{"formula": "As1 Sc4 Te3", "sg": "P6₃/mmc", "xc": "r2SCAN+rVV10", "magnetization M [μB/atom]": 0.00}